Co substituting for Ti at the (131) twin boundary in C54 TiSi2, 1.37 solute atoms per nm², with a the shortest axis and c the longest by LAK + Landauer transport (remark: the same calculation in r2SCAN missed its lab check on pure metals' clean boundaries; may not be converged) → increase in resistance-area product over the clean boundary 0.070 fΩ m², specific resistance 1.98 fΩ m², average probability of electron reflection 55.4 %, ballistic Landauer conductance per unit area 0.2799 ×10¹⁵ S/m²
Ti solutes at the coherent Σ3 (112) twin, tilt axis [1-10], in bcc W, substituting for W, 2.71 solute atoms per nm² by LAK + Landauer transport (remark: the same calculation in r2SCAN missed its lab check on pure metals' clean boundaries; the solute hardly binds there; the solute's site lies off the boundary plane; may not be converged) → increase in resistance-area product over the clean boundary 0.24 fΩ m², specific resistance 1.35 fΩ m², average probability of electron reflection 49.6 %, ballistic Landauer conductance per unit area 0.3685 ×10¹⁵ S/m²